Simulation summary

Crystal & Theory & Remark & Energy of substitutional In above the most favourable In configuration there [eV] & Relative energy of the substitutional In–vacancy pair on Mo sites, referenced to the most stable In state there [eV] \\
\hline
indium diffusion in bulk body-centered cubic molybdenum & PBEsol & the same calculation in r2SCAN missed its lab check & 0.00 & 2.42 \\